First-principles data

A 2D sheet of MoReS4 (εxx = +1%, other strain components zero, x ∥ shortest lattice vector) was studied in MACE-MPA-0 (machine-learned potential), where its energy relative to the unstrained cell equals 1.199 meV/atom and its uniaxial stress, positive in tension equals 1.262 N/m.
Within DFT-PBE, cubic SrTiO3 (space group Pm-3m) (+2% biaxial strain in the (001) plane) is found to have an energy relative to the unstrained cell of 9.586 meV/atom and a mean in-plane stress, positive in tension of 6.303 GPa.
trigonal ordered Cd0.5Hg0.5Se (space group P3m1, trigonal) (biaxially strained by -1% in the (0001) plane) was studied in DFT-r2SCAN, where its energy relative to the unstrained cell equals 1.653 meV/atom and its mean in-plane stress, positive in tension equals -0.837 GPa.
A 2D sheet of MnFeBr4 (uniaxial strain of +4% in the sheet plane, transverse to the shortest primitive vector, no Poisson relaxation) was studied in DFT-PBE (remark: doubtful: it includes the strain energy of another functional's geometry), where its energy relative to the unstrained cell equals -4.847 meV/atom.
Within DFT-PBEsol, InGa2AlO6 (space group Cm) (+1.5% biaxial strain in the (001) plane, other dimensions held) is found to have an energy relative to the unstrained cell of 5.349 meV/atom and a mean in-plane stress, positive in tension of 5.292 GPa.
Within DFT-PBEsol, Cu2ZnSnS4 (space group I-4) (-0.8% biaxial strain in the (001) plane) is found to have an energy relative to the unstrained cell of 0.748 meV/atom and a mean in-plane stress, positive in tension of -0.696 GPa.
Within PET-MAD-S 1.6 (machine-learned potential), monoclinic Ti2ZrMoC4 (space group C2/m, monoclinic) (-1.5% equibiaxial strain in (001), other strain components zero) is found to have an energy relative to the unstrained cell of 9.971 meV/atom and a mean in-plane stress, positive in tension of -10.15 GPa.
ScGa3O6 (space group R3) (+2.25% uniaxial strain along [11-20]) was studied in MACE-MPA-0 (machine-learned potential), where its energy relative to the unstrained cell equals 3.543 meV/atom and its uniaxial stress, positive in tension equals 4.850 GPa.
monoclinic Mg3In3Si2 (space group Pm, monoclinic) (biaxially strained by -3.6% in the (001) plane) was studied in PET-MAD-S 1.6 (machine-learned potential), where its energy relative to the unstrained cell equals 17.24 meV/atom and its mean in-plane stress, positive in tension equals -3.656 GPa.
Within PET-MAD-S 1.6 (machine-learned potential), orthorhombic ordered Zr0.5Ti0.5O2 (space group Cmmm, orthorhombic) (biaxially strained by +1% in the (001) plane) is found to have an energy relative to the unstrained cell of 2.565 meV/atom and a mean in-plane stress, positive in tension of 3.492 GPa.
Within rVV10, graphite (carbon) (space group P63/mmc, hexagonal) ([1-100]–[11-20] shear strain: +1.12%) is found to have an energy relative to the unstrained cell of 1.488 meV/atom and a shear stress of 4.784 GPa.
rhombohedral PtAgCu2 (space group R-3m, rhombohedral) (-1.6% [0001] uniaxial strain) was studied in EAM (force field), where its energy relative to the unstrained cell equals 1.925 meV/atom and its uniaxial stress, positive in tension equals -2.784 GPa.
Within DFT-PBEsol, monoclinic La2Mn3Ir3Ge4 (space group P2/m, monoclinic) (biaxially strained by -0.75% in the (001) plane) (remark: doubtful) is found to have an energy relative to the unstrained cell of 1.585 meV/atom.
cubic TaAg3 (space group Pm-3m, cubic) (-3% [111] uniaxial strain) was studied in DFT-PBE (remark: doubtful), where its energy relative to the unstrained cell equals 5.492 meV/atom.
rhombohedral Zr5Al2C3 (space group R-3m, rhombohedral) (biaxially strained by -1.5% in the (0001) plane) was studied in SevenNet-l3i5 (machine-learned potential), where its energy relative to the unstrained cell equals 6.310 meV/atom and its mean in-plane stress, positive in tension equals -4.160 GPa.
Within SevenNet-l3i5 (machine-learned potential), Cs2SnGeBr6 (space group P4/m) (+1.6% biaxial strain in the (100) plane) is found to have an energy relative to the unstrained cell of 2.098 meV/atom and a mean in-plane stress, positive in tension of 0.533 GPa.
tetragonal Y2BiO2 (space group I4/mmm, tetragonal) (+1.5% equibiaxial strain in (001), other strain components zero) was studied in DFT (LDA), where its energy relative to the unstrained cell equals 6.092 meV/atom and its mean in-plane stress, positive in tension equals 3.292 GPa.
Within MACE-MPA-0 (machine-learned potential), rhombohedral Mg2Pt3O8 (space group R-3m, rhombohedral) (biaxially strained by +2% in the (10-10) plane) is found to have an energy relative to the unstrained cell of 6.151 meV/atom and a mean in-plane stress, positive in tension of 4.019 GPa.
InAlO3 (space group Cm) (-3% biaxial strain in the (001) plane) was studied in DFT (LDA), where its energy relative to the unstrained cell equals 11.54 meV/atom and its mean in-plane stress, positive in tension equals -4.953 GPa.
Within DFT-PBE, rhombohedral ordered Ge0.7Si0.3 (space group R3m, rhombohedral) (biaxially strained by -0.5% in the (11-20) plane) is found to have an energy relative to the unstrained cell of 0.666 meV/atom and a mean in-plane stress, positive in tension of -0.820 GPa.
orthorhombic Cd2ZnS2Se (space group Imm2, orthorhombic) (biaxially strained by -1.6% in the (010) plane) was studied in DFT-PBEsol, where its energy relative to the unstrained cell equals 3.976 meV/atom and its mean in-plane stress, positive in tension equals -1.578 GPa.
Within MEAM (force field), rhombohedral Fe2Co (space group R32, rhombohedral) (biaxially strained by -2.25% in the (0001) plane) is found to have an energy relative to the unstrained cell of 13.82 meV/atom and a mean in-plane stress, positive in tension of -9.034 GPa.
Within PBEsol+D3(BJ), a 2D sheet of Bi2Se2Te (biaxial in-plane strain ε = +1.5%) is found to have an energy relative to the unstrained cell of 2.904 meV/atom and a mean in-plane stress, positive in tension of 1.159 N/m.
monoclinic In3Al3P2As4 (space group Cm, monoclinic) (biaxially strained by -0.8% in the (010) plane) was studied in PET-OMat-S (machine-learned potential), where its energy relative to the unstrained cell equals 1.279 meV/atom and its mean in-plane stress, positive in tension equals -1.008 GPa.